[r2SCAN] monoclinic HfO2 [P21/c], interstitial N, charge +1, C1 symmetry, atom: the defect's N, with 2 O and 2 Hf as neighbours: Einstein frequency along the stiffest axis (all other atoms fixed) = 707 cm-1, Einstein wavenumber along the intermediate principal axis (all other atoms fixed) = 578 cm-1, Einstein-oscillator wavenumber ν̃_E for one atom vibrating along its axis of smallest force constant in an otherwise rigid lattice = 497 cm-1
[RPBE//rev-vdW-DF2] elementary step CH₃CH(CH₃)O* → CH₃C(CH₃)O* + H* on the Al-terminated (110) surface of γ-TiAl (remark: not checked against measurements): ΔEr (each adsorbed species calculated separately) = 0.62 eV
[PBEsol ΔSCF on r2SCAN+rVV10 geometries] bare RuAl(110), surface Ru atom (bonded to 6 Al and 4 Ru, and to As of the adsorbate; 0.1 Å above the adsorbate-free surface's top heavy atom) beside intact adsorbed AsH3, coverage 1.00 per nm² (remark: its lab check passed, but had no case like this; its calibration, in a metal, may not carry over; at best metastable, as a reacted form is lower): Fermi-referenced Ru 3d5/2 XPS binding energy calibrated to a single measured peak = 278.87 eV
[r2SCAN] oxygen vacancy (V_O) close to the interface between amorphous ZrO₂ and amorphous Al₂O₃, with the Fermi level at the a-ZrO₂ VBM and O₂ molecules as reference state, 1.1 Å into a-Al₂O₃ from interface 2, bonds to 2 aluminum and 1 zirconium (remark: one site in one model; a lower structure may be missing; not checked against measurements): formation energy of the +2 charge state = -0.16 eV
[PBE0-D3(BJ)] gas-phase reaction Al(C2H5)2I → Al(C2H5)2 + I (remark: not checked against measurements): heat of reaction, ΔH, at 298 K = 356.8 kJ mol⁻¹, ΔrS(298 K, 1 bar) = 130 J/(mol K)
[r2SCAN+rVV10] regular-density glassy SiO₂ (structure created by bond switching), reaction Si-O + NH3 → Si-NH2 + H-O of one molecule with one Si-O bond, at one 1.64 Å bond picked for a low product, with the attacked Si bonded to 4 O, and the leaving O to 2 Si at an angle of 143° to the bond, with the molecule beside it, before it reacts (remark: the glass is a bond-switching model): Bader atomic charge Q of the attacked silicon centre = 3.26 e, Bader charge on the leaving O atom = -1.63 e, net atomic charge of the molecule's N from Bader analysis = -1.20 e, Bader effective charge of the H atom that undergoes transfer = 0.41 e
[transition-state theory on r2SCAN+rVV10] Si₃₂P₄O₇₄ supercell representing PSG with Si/P = 8, reaction P=O + HF → P(F)-OH of one molecule with one P=O bond, for one 1.45 Å bond taken as typical, with the attacked P fourfold coordinated by O at 1.45, 1.57, 1.57 and 1.58 Å and the doubly bonded O 1-fold coordinated by P (remark: not checked against measurements; the glass is a bond-switching model; no tunnelling or back reaction): lg A at 900 °C (prefactor A in s⁻¹, incl. ZPVE contribution) = 12.3
[r2SCAN+rVV10] 180° domain wall on the (101̄0) plane in wurtzite InN, IDB* boundary on {10-10}, -4% equibiaxial strain ⊥ c (remark: one structure has almost no gap): average length of the bonds formed by In within a ferroelectric domain = 2.125 Å, mean In bond length at the domain wall = 2.115 Å, ⟨d(In)⟩, saddle point of wall motion = 2.099 Å
[ωB97M-V//PBE0-D3(BJ)] gaseous Sb(NMe2) (remark: a ground state's spin is unsure): spin multiplicity 2S+1 of the electronic ground state = 3
[LAK on r2SCAN geometries] amorphous phase of In-Ga-Zn-O with 2:2:1 cation stoichiometry, In atom (bonded to 6 O at 2.10 to 2.50 Å), non-defective cell, melt-quench realization 3 (remark: such values missed their lab check, which had only other elements; a learned potential made the glass): C_Q(¹¹⁵In) = -252 MHz
[r2SCAN] amorphous InGaZnO₄ cooled from the melt at 270 K/ps, Ga atom (bonded to 4 O; 3.78 Å from the defect) at an O vacancy holding one H (charge +1; as H on metal; the missing O was bonded to 2 In and 1 Ga; nearest metals Ga at 1.9 Å, In at 2.1 Å, In at 2.5 Å, Ga at 3.5 Å and In at 3.5 Å) (remark: not checked against measurements; a learned potential made the glass; without the cell's charged background, about 0.2 eV higher per unit of positive charge; with the core hole its sign may differ): initial-state contribution to the Ga 1s binding energy shift from the average over Ga atoms in the defect-free film = 0.39 eV, Ga 1s BE shift (initial state only, same atom, defective minus pristine) = 0.19 eV
[r2SCAN+rVV10] polar orthorhombic (Pca2_1) Hf₀.₅Zr₀.₅O₂, Al on 3.12% of cation sites, Ga on 3.12% of cation sites, compensating O vacancies on 1.56% of O sites, fully relaxed, one Hf₁₅Zr₁₅AlGaO₆₃ special quasirandom structure (SQS), single-domain, x_1 along the long axis and x_3 along P, with P referenced to fluorite (remark: not checked against measurements): stiffness tensor element c11 = 331 GPa, stiffness tensor element c22 = 388 GPa, stiffness tensor element c33 = 395 GPa, stiffness tensor element c23 = 131 GPa, stiffness tensor element c13 = 99 GPa, stiffness tensor element c12 = 130 GPa
[r2SCAN] amorphous phase of In-Ga-Zn-O with 2:1:1 cation stoichiometry, O atom (bonded to 1 In, 1 Ga and 2 Zn; 3.88 Å from the defect) at an O vacancy (charge 0; the missing O was bonded to 4 In; nearest metals In at 1.9 Å, In at 2.2 Å, In at 2.6 Å, In at 2.7 Å and Zn at 3.2 Å) (remark: such values missed their lab check; a learned potential made the glass; the sign means little, as η is near 1): ¹⁷O quadrupole coupling constant (C_Q) = -2.93 MHz, η (EFG) = 0.92
[LDA] Sr-substituted polar orthorhombic Hf₀.₅Zr₀.₅O₂ with Sr on 3.12% of cation sites and 1.56% of the O sites vacant to compensate it, (001) film, equibiaxial strain -2%, one SQS realization, cell contents Zr₁₆Hf₁₅SrO₆₃ (remark: not checked against measurements): tr(ε^S)/3 (static, relative) = 21.9, through-thickness static dielectric constant at fixed strain = 24.0, mean high-frequency relative permittivity = 5.29, static dielectric constant along the long a axis at fixed strain = 19.0, κ along b (static, fixed strain) = 22.6, low-frequency dielectric constant along [001], the polar axis, at constant strain = 24.0
[RPBE//rev-vdW-DF2] reaction Rh(acac)(cod)* → Rh(cyclo[CH2CH2CHCHCH2CHCHCH])(acac)* + H* on Rh(111) precovered with 3.8 NH per nm², 1.57 nm² cell, acac: acetylacetonate, cod: 1,5-cyclooctadiene (remark: any barrier to entering the layer is left out): ETS − E(gas-phase reactant) = 2.73 eV
[LAK + Landauer transport] the a fault with a vector of about [0.28 -0.32 0.39], which began as the antiphase boundary on (2 3 1) with displacement vector 1/2[1 -1 1] in CsCl-type IrAl (remark: the same calculation in r2SCAN missed its lab check on pure metals' clean boundaries; it slid to another displacement vector as it relaxed; may not be converged): RA product = 5.89 fΩ m², 1 − T̄ (T̄ = mean electron transmission probability) = 62.5 %, area-normalised Landauer conductance, G/A = 0.1061 ×10¹⁵ S/m²